Computed values

## IRhTe2 (Pca21)
PBE+D3 results
cell volume per atom: 26.7 Å³ per atom

## siderite (iron carbonate) (R-3c)
r2SCAN results
net spin moment: 0.00 μ_B/atom

## YbNiAl2 (Cmcm)
r2SCAN results
net spin moment: 0.07 μ_B/atom

## Ag2BaS2 (I4/mmm)
r2SCAN results
net spin moment: 0.00 μ_B/atom